Computed values

At the DFT-PBE level, orthorhombic Fe-Ni compound Fe5Ni(010) surface (space group Cmmm) (18.1 Å film) shows a magnetization M of 2.29 μB/atom.
At the DFT (LDA) level, orthorhombic Fe-Pd-Ni compound FePdNi (space group Imm2) shows a magnetization M of 1.23 μB/atom.
At the PW91 level, the (110) surface of CoAgCu (space group I4mm) (5.5 Å film) shows a magnetization M of 0.58 μB/atom.
When Fe (bcc α) is measured, the saturation moment per atom is 2.2 μB. At the DFT-PBE level, Fe (space group Fm-3m) (remark: doubtful) shows a magnetization M of 1.05 μB/atom.
At the DFT-PBE level, a nanosheet of monoclinic HfVSe4 (hafnium vanadium selenide) (space group P2/m) (1 layer) shows a magnetization M of 0.19 μB/atom.
According to DFT (LDA), cubic MnIn2O4 (manganese indium oxide) (space group Fd-3m) (remark: not the ground state) has a magnetization M of 0.71 μB/atom.
At the revPBE level, tetragonal ferrous oxide(101) surface (space group P42/mmc) (4.8 Å film) (remark: not the ground state) shows a magnetization M of 1.47 μB/atom.
At the DFT (LDA) level, a (010)-oriented film of HfTiSi2 (hafnium titanium silicide) (about 10 Å thick (on the ordered crystal's own axes), with Ta for the outermost Hf) shows a magnetization M of 0.00 μB/atom.